Computed values

clean (0001) facet of Ru, tris(acetylacetonato)iridium adsorbed on a full inhibitor layer of (dimethylamino)trimethylsilane (bound by SiMe3(NMe2) → SiC5H14N* + ½ H2; 1.9 per nm²), 1.57 nm² surface unit cell by r2SCAN+rVV10 (remark: not checked against measurements) → molecular adsorption energy (negative if bound) -0.83 eV
amorphous HfO2 with 6.7 OH per nm², diethylzinc adsorbed on a full inhibitor layer of aniline (bound by aniline + OH* → C6H6N* + H2O; 4.2 per nm²), less one molecule per cell,, 1.19 nm² cell by r2SCAN+rVV10 (remark: not checked against measurements; one patch of a glass that a learned potential made) → molecular adsorption energy (negative if bound) -0.80 eV